{"formula": "bare Cu(111) surface", "case": "reaction [C6H13S]* + Hf(NMe2)4 → NMe2* + [C6H13S]Hf(NMe2)3 (Hf(NMe2)4 = tetrakis(dimethylamido)hafnium) at a full inhibitor layer of hexanethiol (bound by HexSH → C6H13S* + ½ H2; 6.1 per nm²), supercell area of 1.48 nm²", "xc": "r²SCAN+rVV10", "remark": "not checked against measurements; a surface atom is drawn up, over an unknown barrier; an inhibitor lifts off the surface, over an unknown barrier; from a constrained structure, not a true saddle", "transition-state level, with the zero of energy at the separated reactants [eV]": 3.44, "activation energy Ea referenced to the adsorbed state [eV]": 3.92}
{"formula": "amorphous HfO2 with 6.7 OH/nm²", "case": "reaction O-H* + Ru(tmm)(CO)3 → O-Ru(CO)3(tmm·H)* (Ru(tmm)(CO)3 = tricarbonyl(trimethylenemethane)ruthenium) at a full inhibitor layer of acetic acid (bound by AcOH + OH* → C2H3O2* + H2O; 6.7 per nm²), less one molecule per cell,, supercell area of 1.19 nm²", "xc": "r²SCAN+rVV10", "remark": "not checked against measurements; a surface atom is drawn up, over an unknown barrier; an unconfirmed saddle; one patch of a glass that a learned potential made", "transition-state level, with the zero of energy at the separated reactants [eV]": 0.95, "activation energy Ea referenced to the adsorbed state [eV]": 1.47, "ETS(inhibited) − ETS(uninhibited), each at its best site [eV]": 0.65}
{"formula": "amorphous SiO2 with 4.1 OH/nm²", "case": "reaction O-H* + Hf(NMe2)4 → O-Hf(NMe2)3* + HNMe2 (Hf(NMe2)4 = tetrakis(dimethylamido)hafnium) at a full inhibitor layer of methanesulfonic acid (bound by MeSO3H + OH* → CH3SO3* + H2O; 3.4 per nm²), supercell area of 1.45 nm²", "xc": "ωB97M-V//r²SCAN+rVV10", "remark": "not checked against measurements; from a constrained structure, not a true saddle; one patch of a glass that a learned potential made; the slab has a lower form", "transition-state level, with the zero of energy at the separated reactants [eV]": 0.56, "activation energy Ea referenced to the adsorbed state [eV]": 1.56}
{"formula": "hydroxylated m-ZrO2(-111) with 4.5 bridging OH/nm²", "case": "reaction O-H* + MoOF4 → O-MoF4(OH)*, supercell area of 1.33 nm²", "xc": "r²SCAN+rVV10", "remark": "this method missed its lab check on barriers; other bonds change too", "transition-state level, with the zero of energy at the separated reactants [eV]": -1.57}
{"formula": "a-Si3N4 with an areal density of 4.3 per nm² for NH2 and 4.3 per nm² for NH", "case": "reaction N-[C2H6ClSi]* + HfCl4 → N-HfCl3* + [C2H6ClSi]Cl at a full inhibitor layer of dichlorodimethylsilane (bound by SiMe2Cl2 + H* → SiC2H6Cl* + HCl; 2.6 per nm²), supercell area of 1.16 nm²", "xc": "rev-vdW-DF2//r²SCAN+rVV10", "remark": "not checked against measurements; a higher saddle may lie on the way; its edge-sharing tetrahedra may be unusually reactive; one patch of a glass that a learned potential made; the slab has a lower form", "transition-state level, with the zero of energy at the separated reactants [eV]": 2.61, "activation energy Ea referenced to the adsorbed state [eV]": 3.13}
{"formula": "bare W(110) surface", "case": "reaction Hf(MeCp)2Me(OMe) → Hf(MeCp)2(OMe)* + Me* (Hf(MeCp)2Me(OMe) = methoxo(methyl)bis(methylcyclopentadienyl)hafnium) at a full inhibitor layer of pyridine (bound by pyridine → C5H4N* + ½ H2; 4.7 per nm²), less one molecule per cell,, supercell area of 1.48 nm²", "xc": "optB88-vdW//r²SCAN+rVV10", "remark": "not checked against measurements", "transition-state level, with the zero of energy at the separated reactants [eV]": 1.21, "activation energy Ea referenced to the adsorbed state [eV]": 2.28, "ETS(inhibited) − ETS(uninhibited), each at its best site [eV]": 3.62}
{"formula": "Si28B24N54C8H10 model of amorphous SiBCN with 8 at.% hydrogen", "case": "reaction Si-C + H2 → Si-H + H-C of one molecule with one Si-C bond, at one 1.96 Å bond picked as typical, with the attacked Si bonded to 3 N and 1 C, and the leaving C to 1 B and 3 Si at angles of 80°, 108° and 134° to the bond", "xc": "r²SCAN+rVV10", "remark": "barely checked against measurements; the glass is a bond-switching model; other bonds change too; this glass's gap and easiest reactions may be those of defects; probably about 0.2 eV too low, to judge by coupled cluster on molecules", "energy of the activated complex relative to the free gas and the bare glass [eV]": 2.76, "barrier height from the molecule's lowest-energy configuration adjacent to the bond [eV]": 0.19}
{"formula": "clean TiSi2(001) with the C54 structure", "case": "reaction Mo(cht)(CO)3 → Mo(cht)(CO)2* + CO* (Mo(cht)(CO)3 = tricarbonyl(cycloheptatriene)molybdenum), supercell area of 1.57 nm²", "xc": "optB88-vdW//r²SCAN+rVV10", "remark": "r2SCAN+rVV10 missed its lab check on barriers; a structure isn't fully relaxed; its electronic state is in doubt; other bonds change too; the slab has a lower form", "transition-state level, with the zero of energy at the separated reactants [eV]": -2.71}
{"formula": "hydroxylated (0001) surface of hexagonal La2O3 with 10.0 OH groups per nm²", "case": "reaction HfCl4 → HfCl3* + Cl*, supercell area of 1.20 nm²", "xc": "rev-vdW-DF2//r²SCAN+rVV10", "remark": "r2SCAN+rVV10 missed its lab check on barriers; other bonds change too; the slab has a lower form; the surface has many forms, and lower ones may exist", "transition-state level, with the zero of energy at the separated reactants [eV]": -2.73}
{"formula": "clean TiN(100)", "case": "reaction RuO4 → RuO3* + O* at a full inhibitor layer of 1,2,4-triazole (bound by triazole → C2H2N3* + ½ H2; 5.6 per nm²), supercell area of 1.78 nm²", "xc": "r²SCAN+rVV10", "remark": "not checked against measurements; from a constrained structure, not a true saddle; the top may be a constrained point on the way into the layer", "transition-state level, with the zero of energy at the separated reactants [eV]": 0.51, "ETS(inhibited) − ETS(uninhibited), each at its best site [eV]": 7.50}
{"formula": "GeO2 (amorphous)", "case": "reaction Ge-O + H2 → Ge-H + H-O of one molecule with one Ge-O bond, breaking one 1.77 Å bond picked so that both TS and product lie low in energy, where the target Ge has 4 bonds to O and the outgoing O has 2 to Ge meeting at 114°", "xc": "r²SCAN on r²SCAN+rVV10 geometries", "remark": "barely checked against measurements; a learned potential made the glass; probably about 0.2 eV too low, to judge by coupled cluster on molecules; reducing the cations instead may be far more favourable", "energy of the activated complex relative to the free gas and the bare glass [eV]": 1.44, "barrier height from the molecule's lowest-energy configuration adjacent to the bond [eV]": 1.16}
{"formula": "non-crystalline SiCN hydrogenated to 39 at.% H (cell formula Si36N22C28H54)", "case": "reaction Si-C + H2 → Si-H + H-C of one molecule with one Si-C bond, at a representative 1.89 Å Si–C bond, with the attacked Si coordinated by 1 N and 3 C, and the leaving C by 4 Si at 89°, 104° and 132° to that bond", "xc": "r²SCAN on r²SCAN+rVV10 geometries", "remark": "barely checked against measurements; the glass is a bond-switching model; probably about 0.2 eV too low, to judge by coupled cluster on molecules", "energy of the activated complex relative to the free gas and the bare glass [eV]": 3.31, "barrier height from the molecule's lowest-energy configuration adjacent to the bond [eV]": 3.12}
{"formula": "bare Mo(110)", "case": "reaction MoCl5 → MoCl4* + Cl* at a full inhibitor layer of 1,3-dimethylimidazol-2-ylidene (bound by IMe → C5H7N2* + ½ H2; 2.6 per nm²), less one molecule per cell,, 1.54 nm² cell", "xc": "rev-vdW-DF2//r²SCAN+rVV10", "remark": "not checked against measurements", "transition-state level, with the zero of energy at the separated reactants [eV]": -5.24, "activation energy Ea referenced to the adsorbed state [eV]": 0.03, "E(adsorbed products) − E(separated reactants) [eV]": -5.42}
{"formula": "silicon (100)-(2×1) surface in which every dimer carries one OH group and one hydrogen atom (OH always on the same side of the row)", "case": "reaction O-H* + MoO2Cl2 → O-MoO2Cl* + HCl at a full inhibitor layer of (dimethylamino)trimethylsilane (bound by SiMe3(NMe2) + H* → SiC3H9* + C2H7N; 3.4 per nm²), less one molecule per cell,, supercell area of 1.18 nm²", "xc": "HSE06-D3(BJ)//r²SCAN+rVV10", "remark": "not checked against measurements; an unconfirmed saddle", "transition-state level, with the zero of energy at the separated reactants [eV]": -0.03, "activation energy Ea referenced to the adsorbed state [eV]": 0.90, "ETS(inhibited) − ETS(uninhibited), each at its best site [eV]": 0.26}
{"formula": "native oxide of tungsten, modeled as amorphous WO3 with 4.1 OH per nm²", "case": "reaction [C2H3O2]* + Ru(tmm)(CO)3 → [C2H3O2]Ru(tmm)(CO)2* + CO (Ru(tmm)(CO)3 = tricarbonyl(trimethylenemethane)ruthenium) at a full inhibitor layer of acetic acid (bound by AcOH + OH* → C2H3O2* + H2O; 3.4 per nm²), supercell area of 1.46 nm²", "xc": "r²SCAN+rVV10", "remark": "not checked against measurements; an unconfirmed saddle; one patch of a glass that a learned potential made", "transition-state level, with the zero of energy at the separated reactants [eV]": 1.23, "activation energy Ea referenced to the adsorbed state [eV]": 2.01}
{"formula": "five-coordinate site of ScF3(100)", "case": "ligand transfer F* + BCl3 → Cl* + BFCl2, which hands Cl to a top Sc atom (originally bonded to 5 F), cell area 1.62 nm²", "xc": "ωB97M-V//r²SCAN+rVV10", "remark": "r2SCAN+rVV10 missed its lab check on barriers; a higher saddle may lie on the way; a lower path may exist; the saddle covers only a later part of the step", "relative energy of the transition state, with the separated reactants as zero [eV]": -1.04}